{"formula": "ScAlIn2O6", "sg": "R3", "xc": "GGA-PBEsol", "enthalpy of mixing ΔH_mix from the R3 end members ScIn3O6 and ScAl3O6 [meV per atom]": 20.70}
{"formula": "rhombohedral ScAl2InO6", "sg": "R3", "xc": "GGA-PBE", "remark": "doubtful: it includes the strain energy of another functional's geometry", "enthalpy of mixing ΔH_mix from the R3 end members ScIn3O6 and ScAl3O6 [meV per atom]": 16.39}